Within DFT-r2SCAN, ScRh6SiP3 [P-6] is found to have a mean atomic volume of 14.0 Å^3/atom.

atacamite (copper oxychloride) was studied in r2SCAN+U, where its theoretical electronic band gap equals 1.95 eV.

KTl2Pb2Br7 [Imm2] was studied in r2SCAN+rVV10, where its theoretical electronic band gap equals 2.59 eV.

Within r2SCAN+rVV10, C12H38B4N2O6 [P-1] is found to have a n(O 2p) per atom summed over filled states of 4.4, a barycentre of the filled part of the O 2p band referenced to the valence band edge E_v of -3.31 eV, a n(N 2p) per atom summed over filled states of 4.2 and a barycentre of the filled part of the N 2p band referenced to the valence band edge E_v of -5.36 eV.